Calculated properties

The band of the rock of CH3 bonded to Si (mixed with the antisymmetric Si-C stretch of CH3 bonded to Si; the 2nd highest in wavenumber of 3 such; 2 modes per cell) at the reacting site after the step SiMe3(NMe2) → SiMe3* + NMe2* on bare α-quartz SiO2(0001), closed by siloxane bridges (cell area 1.4 nm²) was studied in r2SCAN+rVV10 (remark: not checked against measurements; the product may have lower forms), where its IR band intensity per simulation cell (electric field along the surface normal) equals 3.5 km/mol.